Calculated properties

r²SCAN+rVV10 gives a surface W atom (bonded to 10 W, and to S of the adsorbate; level with the adsorbate-free surface's top heavy atom; one of 3 alike) beside reacted SF4 (split into S (on W) and 4 × F (on W)) on bare W(110) (coverage 0.88 per nm²) (remark: other products may be lower) a shortest W-W bond distance of 2.65 Å, a longest W–W bond length of 3.32 Å and a W–S bond length to the adsorbate of 2.41 Å.